Simulation summary

With GW (G0W0 from PBE), we obtain for cubic strontium titanate (#221) a calculated band gap of 3.30 eV. In experiments on it, the band gap is 3.2 eV (bulk). Calculations on HfN4TiZr2 (#74) (Imma ordering, 46% unlike pairs) with LDA yield a density of states within about 0.4 eV of the Fermi level of 0.366 states/eV per atom. With PBE, we obtain for C4Hf5Ti3 (#156) a density of states within about 0.4 eV of the Fermi level of 0.604 states/eV per atom. With HSE06, we obtain for a sheet of In2SeS (remark: doubtful) an electron affinity of 4.09 eV. Calculations on Br10ClIRb12 (#12) (under 1.5 GPa) with PBEsol yield a calculated smallest direct gap of 4.012 eV. With r²SCAN, we obtain for AlGa7N8 (#8) a hole mass (harmonic mean over directions) of 0.481 m_e. With PBEsol, we obtain for manganese selenide (#36) a longest distance from Se to its first shell of neighbours of 2.472 Å. With LDA, we obtain for Al4As3Sb (R3m) a lowest optical phonon at the zone centre (negative if imaginary) of 49.20 cm⁻¹. With PBE, we obtain for CdMgSe4Zn2 (#6) (ε_biax = -0.8% in the (001) plane) a volume of 25.7 Å³ per atom. With PBE, we obtain for NbO10Ta3 (#6) (ε_biax = +2.4% in the (001) plane) (remark: doubtful) an electron effective mass of 0.71 electron masses. With GFN1-xTB (tight binding), we obtain for a two-dimensional structure of molybdenum diselenide (in-plane uniaxial ε = +0.5%, ⊥ shortest lattice translation) an energy relative to the unstrained cell of 0.188 meV/atom and a uniaxial stress, positive in tension of 0.364 N/m. With PBEsol, we obtain for Cd2STe3Zn2 (#6) (lattice parameters set to Hg2Zn2STe3 values) a mean distance to the nearest neighbour of 2.573 Å and a mean distance from the Cd site to its 4 nearest neighbours of 2.732 Å.